First-principles data

ScIn2YN4 (space group Pm, No. 6)
functional: PET-OMAD-S (machine-learned potential)
modulus of rigidity (Hill average): 39.26 GPa
Young's modulus (Voigt–Reuss–Hill average): 106.7 GPa
polycrystalline Poisson's ratio ν (Hill average): 0.358
vL (polycrystal): 5.652 km s⁻¹
S-wave velocity of the polycrystalline material: 2.655 km s⁻¹
Debye temperature ΘD from the average sound velocity: 355.8 K

HgS (space group Pmmn, No. 59)
functional: GGA-PBEsol
modulus of rigidity (Hill average): 9.73 GPa
Young's modulus (Voigt–Reuss–Hill average): 27.14 GPa
polycrystalline Poisson's ratio ν (Hill average): 0.394
vL (polycrystal): 2.844 km s⁻¹
S-wave velocity of the polycrystalline material: 1.188 km s⁻¹
Debye temperature ΘD from the average sound velocity: 131.7 K
experimental value: HgS (cinnabar, P3121): longitudinal speed of sound 2.4 km/s, transverse speed of sound 1.27 km/s; HgS (phase not stated): Debye temperature 152 K (calorimetric, extrapolated to 0 K)